Simulation summary

1. HCO on (CH3)3CN/Mo(321) at a precoverage of 3.0 (CH3)3CN/nm², 1.67 nm² cell: rev-vdW-DF2 (remark: the layer has a lower arrangement that the search missed; the search may have missed a lower arrangement of the layer) minimum bond length from adsorbed-species carbon to surface molybdenum 2.14 Å, minimum bond length from adsorbed-species hydrogen to surface molybdenum 2.07 Å, minimum bond length from adsorbed-species oxygen to surface molybdenum 2.11 Å, d(C–H) in the adsorbate 1.16 Å, d(C–O) in the adsorbate 1.41 Å